First-principles data

When W₂MoSe₆ (P-6m2, No. 187) (+1.5% biaxial strain in the (0001) plane) is calculated with GFN1-xTB (tight binding) (remark: doubtful: it relaxed to a cell whose proportions differ from the given one's by over 8%), the electron effective mass m* is 0.96 mₑ.
When KNbO3 (P4mm) (+2% biaxial strain in the (110) plane, other dimensions held) is calculated with PBEsol, the elastic strain energy is 8.859 meV per atom and the half-trace of the in-plane stress tensor (compression negative) is 5.604 GPa.
When WSTe (F-43m) is calculated with r²SCAN, the density of states within about 0.4 eV of the Fermi energy is 0.641 states/eV per atom.
We ran SevenNet-0+D3(BJ) (machine-learned potential) on In₂BiP (P-4m2, No. 115) (remark: doubtful: it relaxed to a cell whose proportions differ from the given one's by over 8%) and found that its volume per atom is 31.6 Å^3/atom.
We ran PBEsol on Sc₂GaAlN₄ (P4mm, No. 99) (remark: without LO-TO splitting) and found that its top zone-centre optical mode is 747 cm⁻¹.
When Mo₂IrGe₂ (P4/mbm, No. 127) (on the lattice of Ti2IrGe2) is calculated with r²SCAN, the mean nearest-neighbor separation is 2.505 Å and the average Mo-site bond length (15 nearest neighbors) is 2.982 Å.
We ran HSE06 on Co5Ge (P-3m1) (at 5 GPa) and found that its computed band-gap energy is 0.00 eV.
We ran LDA on Hf₂Ir₂Co₂InPb (P-4m2, No. 115) and found that its magnetization M is 0.30 μB/atom.
When ordered GaAs₀.₅Sb₀.₅ (Aem2, No. 39) is calculated with TM, the computed band-gap energy is 0.37 eV. In experiments on GaAs0.5Sb0.5 (alloy, F-43m), the band gap is 0.81 eV.
We ran rVV10 on RePt₂SSe₅ (P3m1, No. 156) and found that its density of states within about 0.2 eV of the Fermi energy is 0.413 states/eV per atom, its spin polarisation near the Fermi level is 61.60 %, its Voigt–Reuss–Hill shear modulus is 26.95 GPa, its polycrystalline Young's modulus (Hill) is 68.78 GPa, its single-crystal elastic constant C11 is 139.2 GPa and its single-crystal elastic constant C12 is 54.66 GPa.
We ran r²SCAN on Pb₃SeTe₂ (Cmmm, No. 65) and found that its maximum first-shell bond length around lead is 3.857 Å.
When Sc₅Sn₃ (P6₃/mcm, No. 193) is calculated with PBEsol, the density of states within about 0.4 eV of the Fermi energy is 0.772 states/eV per atom.
We ran PBEsol+D3(BJ) on magnesium indium selenide (P-42m, No. 111) and found that its computed band-gap energy is 1.12 eV.
When TaMo₂ (Fd-3m, No. 227) is calculated with SCAN, the density of states within about 0.2 eV of the Fermi energy is 0.982 states/eV per atom.
We ran LDA on a two-dimensional structure of SnInBiTe₄ (+3% uniaxial strain along a shortest lattice vector) and found that its elastic strain energy is 3.401 meV per atom and its uniaxial stress (tension positive) is 1.559 N/m.
When Ba₂CuAgSb₂ (P-6m2, No. 187) (+2% uniaxial strain along [11-20]) is calculated with MS2, the computed band-gap energy is 0.00 eV.
We ran RPA@r²SCAN on LiSeAsS (Cm, No. 8) and found that its ΔE_f is -0.72 eV per atom.
When MoSbF6 (R-3) (on the lattice of MoBiF6) is calculated with r²SCAN50, the computed band-gap energy is 7.27 eV.
We ran HSE06+BSE on potassium peroxide (Cmce, No. 64) (+1.5% uniaxial strain along [100], other dimensions held) and found that its binding energy of the lowest zero-momentum exciton is 2.553 eV and its lowest bright exciton energy is 3.092 eV.
We ran r²SCAN on ordered InP₀.₂As₀.₈ (I-4, No. 82) (at 3 GPa) and found that its a is 9.450 Å, its c lattice constant is 5.977 Å, its density is 5.630 g cm⁻³, its mean nearest-neighbor separation is 2.565 Å and its average As-site bond length (4 nearest neighbors) is 2.603 Å.
We ran PBEsol+SOC on ScFeC₂ (Amm2, No. 38) and found that its density of states within about 0.2 eV of the Fermi energy is 0.539 states/eV per atom, its maximum spin magnetic moment on a single atom is 0.901 Bohr magnetons and its maximum absolute local orbital moment is 0.024 Bohr magnetons.
When InB₃P₄ (P3m1, No. 156) is calculated with GFN1-xTB (tight binding) (remark: without LO-TO splitting), the top zone-centre optical mode is 783 cm⁻¹.
We ran r²SCAN on cesium dibromoiodide (P6₃/mmc, No. 194) (remark: without LO-TO splitting) and found that its top zone-centre optical mode is 203 cm⁻¹.
We ran r²SCAN on MnCo₂Al (P4/mmm, No. 123) (remark: doubtful: the average over energy may be far from the value at the Fermi level itself, and can even change the other way) and found that its density of states within about 0.4 eV of the Fermi energy is 0.652 states/eV per atom.
We ran mBEEF on NbW (Cmmm, No. 65) and found that its density of states within about 0.2 eV of the Fermi energy is 0.563 states/eV per atom and its Fermi velocity averaged over the Fermi surface is 8.246 10⁵ m/s.
We ran r²SCAN+D3(BJ) on Te₂Se (P6₃mc, No. 186) (started as P63mc) and found that its volume per atom is 30.3 Å^3/atom.
When Cd₄Pb₃S₆Se (R3m, No. 160) is calculated with r²SCAN, the hole effective mass (harmonic mean over directions) is 1.438 mₑ.
We ran r²SCAN on MgCd4S4Te (R3m) (+2.4% uniaxial strain along [0001], other dimensions held) and found that its computed minimum direct band gap is 0.300 eV.
We ran r²SCAN on CoPt₃ (Cmmm, No. 65) and found that its lowest zone-centre optic mode frequency (negative when imaginary) is 67.75 cm⁻¹.
When BaCa₃Rh₆Cu₂ (R3m, No. 160) (-3.6% uniaxial strain along [0001]) is calculated with MACE-MPA-0 (machine-learned potential), the elastic strain energy is 9.911 meV per atom and the uniaxial normal stress (compression negative) is -4.761 GPa.
We ran mBEEF on MnCo₅ (Cmmm, No. 65) and found that its computed band-gap energy is 0.00 eV.
When Y₅AgSe₈ (I-4, No. 82) (+2.25% shear strain between [001] and [100]) is calculated with HSE06, the computed minimum direct band gap is 2.591 eV and the median ħω of optical transitions is 5.266 eV.